Calculated properties

defect chalcopyrite mercury selenogallate was studied in r²SCANh, where its magnetic moment per atom equals 0.00 μB/atom.
Tm2S3 [Pnma] was studied in r²SCAN+rVV10 (remark: 4f moments left out), where its magnetic moment per atom equals 0.00 μB/atom.
Pr$_3$CdN [No. 221] was studied in DFT (r2SCAN) (remark: 4f moments left out), where its magnetic moment per atom equals 0.00 μB/atom.
Within DFT (r2SCAN), ZnSc$_6$S$_4$ [No. 12] is found to have a magnetic moment per atom of 0.00 μB/atom.
zircon scandium orthovanadate was studied in r²SCANh, where its magnetic moment per atom equals 0.00 μB/atom.
Within hybrid DFT (HSE06), Ca$_3$GaSbO$_7$ [No. 107] is found to have a magnetic moment per atom of 0.00 μB/atom.
PbBiO2Br [I4mm] was studied in r²SCAN+rVV10, where its magnetic moment per atom equals 0.00 μB/atom.
fergusonite LaNbO4 [C2/c] was studied in r²SCANh, where its magnetic moment per atom equals 0.00 μB/atom.